DFT results

PBEsol ΔSCF on HSE06 geometries run on Si3N4 on the polar faces of Al0.25Ga0.75N, N atom (bonded to 2 Si at 1.70 to 1.73 Å and 1 Ga at 1.86 Å; 2.9 Å from the defect's centre; 1.1 Å into the amorphous Si3N4 from the interface at the metal face (0001) of Al0.25Ga0.75N) at an N dangling bond (backed by two Si and one Al) with Se in place of the N (charge 0; 1.4 Å into the amorphous Si3N4 from the interface at the metal face (0001) of Al0.25Ga0.75N) in a stack (remark: atoms' shifts narrowly missed their lab check; one small model of the interface; includes this model's interface dipole) finished: core-level N 1s binding-energy shift (relative to the mean line inside the Al0.25Ga0.75N without the defect) = -0.60 eV, initial-state part of the N 1s shift (relative to the mean line inside the Al0.25Ga0.75N without the defect) = -1.03 eV, final-state (screening) part of the N 1s shift (relative to the mean line inside the Al0.25Ga0.75N without the defect) = 0.43 eV
r2SCAN ΔSCF on r2SCAN+rVV10 geometries run on bare monoclinic HfO2(-111), N atom (in C4H12HfN2; bonded to 2 C and Hf, and to Hf of the surface) of the adsorbed product of the step Hf(NMe2)3* → Hf(NMe2)2* + NMe2* (earlier: Hf(NMe2)4 dissociates at its bond to NMe2), coverage 0.76 per nm² (remark: not checked against measurements; the product may have lower forms) finished: core-level N 1s binding-energy shift (relative to N bonded to 2 C and Hf in gaseous Hf(NMe2)4) = 0.26 eV, initial-state part of the N 1s shift (relative to N bonded to 2 C and Hf in gaseous Hf(NMe2)4) = 1.34 eV, final-state (screening) part of the N 1s shift (relative to N bonded to 2 C and Hf in gaseous Hf(NMe2)4) = -1.08 eV
r2SCAN ΔSCF run on wurtzite AlN, B–Ca complex (B_Al–Ca_Al), charge -1, atom: N with 1 B at 1.45 Å, 2 Al at 1.87 Å and 1 Ca at 2.24 Å, 1.5 Å from the defect (remark: such values missed their lab check) finished: core-level N 1s binding-energy shift (relative to the perfect crystal) = -0.69 eV, initial-state part of the N 1s shift (relative to the perfect crystal) = -0.74 eV, final-state (screening) part of the N 1s shift (relative to the perfect crystal) = 0.05 eV
PBEsol ΔSCF on r2SCAN+rVV10 geometries run on β-Si3N4(0001) surface with 6.0 NH2 and 6.0 NH groups per nm², N atom (in Cl3H5HfN3Ti; bonded to 2 H, Ti and Hf) of the adsorbed product of the step Hf-N-H* + TiCl4 → Hf-N-TiCl3* + HCl (earlier: HfCl4 binds at N-H and loses Cl as HCl, then NH3 replaces the grafted group's Cl with NH2, releasing HCl (three times)), adsorption density 0.67 nm⁻² (remark: not checked against measurements; the product may have lower forms) finished: core-level N 1s binding-energy shift (relative to N bonded to 3 H in gaseous NH3) = -3.95 eV
r2SCAN ΔSCF on r2SCAN+rVV10 geometries run on chlorinated α-Al2O3(0001) (5.1 terminal Cl/nm², 5.1 bridging OH/nm²), N atom (in C6H18N3Zr; bonded to 2 C and Zr, and to Al of the surface) of the adsorbed product of the step O-H* + Zr(NMe2)4 → O-Zr(NMe2)3* + HNMe2, adsorption density 0.73 nm⁻² (remark: not checked against measurements; the product may have lower forms) finished: core-level N 1s binding-energy shift (relative to N bonded to 2 C and Zr in gaseous Zr(NMe2)4) = 2.97 eV, initial-state part of the N 1s shift (relative to N bonded to 2 C and Zr in gaseous Zr(NMe2)4) = 3.65 eV, final-state (screening) part of the N 1s shift (relative to N bonded to 2 C and Zr in gaseous Zr(NMe2)4) = -0.68 eV
HSE06 ΔSCF on r2SCAN+rVV10 geometries run on (101) face of alpha-cristobalite SiO2 carrying 4.9 hydroxyls per square nanometre as single silanols, N atom (in C6H16HfN2O; bonded to 2 C and Hf; N-C 1.44 to 1.45 Å, N-Hf 2.16 Å) of the adsorbed product of the step O-Hf(NEtMe)3* + O → O-HfO(NEtMe)2* + NEtMe (earlier: Hf(NEtMe)4 binds at O-H and loses NEtMe as HNEtMe), adsorption density 0.61 nm⁻² (remark: not checked against measurements; the product may have lower forms; less sure, as electrons probably drifted into a level that the hole pulls down; about the mean of a spin-split line) finished: core-level N 1s binding-energy shift (relative to N bonded to 2 C and Hf in gaseous Hf(NEtMe)4) = 0.87 eV